r2SCAN meta-GGA run on Ru substituting for Sc at the coincidence interface of Al3Sc(111) with Ti-terminated TiN(111), one solute atom per 0.87 nm², matched at 1:4 surface cells, rotated by 0°, TiN strained by -3.4% and -3.4% (remark: not checked against measurements; an idealized interface, with no sites tried inside the TiN) finished: segregation energy at the most stable site, relative to a substitutional site in bulk Al3Sc (negative = favorable segregation) = -1.36 eV
r2SCAN meta-GGA run on substitutional Cl on a Sc site at the metastable Al3Sc(111)/N-terminated wurtzite AlN(000-1) coincidence interface, on the most open Sc position, 1 solute per 1.16 nm², 4:13 surface-cell ratio, 13.9° in-plane rotation, AlN under 3.2% and 3.2% strain (remark: not checked against measurements; an idealized interface, with no sites tried inside the AlN; the clean interface may be only metastable; the solute relaxes over 1 Å off that site) finished: E_seg vs. substitutional solute in bulk Al3Sc (E_seg < 0: segregation favored) = -2.91 eV